r2SCAN meta-GGA gives lithium thulium oxide [P2₁/c] a ρ_calc of 7.11 g/cm3 and a ΔE vs. competing phases of 9 meV/atom.
r2SCAN+D4 predicts that NbSBr₃ [P6₃/m] has a ρ_calc of 3.33 g/cm3 and a ΔE vs. competing phases of 162 meV/atom.